## BaCaCu8Sb4 (C2/m)
DFT (r2SCAN) results
mean Sb-site bond distance (CN = 4): 2.605 Å

## GaSb3P3As (Pm)
DFT-PBEsol results
mean Sb-site bond distance (CN = 4): 2.722 Å